Computed values

r2SCAN meta-GGA gives Be$_2$AlAsSe$_2$ [Pmn2$_1$] a volume of 19 Å³ per atom.
r2SCAN+rVV10 predicts that TlVO$_3$ [Cm] has a volume of 14 Å³ per atom.
r2SCAN meta-GGA gives ThP$_2$ [Pnma] a volume of 22 Å³ per atom.
r2SCAN+rVV10 predicts that LuZr$_2$N [P3m1] has a volume of 19 Å³ per atom.
r2SCAN meta-GGA predicts that BeGa$_2$I$_4$ [P2$_1$] has a volume of 36 Å³ per atom.
r2SCAN meta-GGA gives ScNiGe [Pnma] a volume of 15 Å³ per atom.
r2SCAN meta-GGA gives LiBH$_4$ [P6$_3$mc] a volume of 8 Å³ per atom.
r2SCAN meta-GGA gives MgZr2S4 [Fd-3m] a volume of 22 Å³ per atom.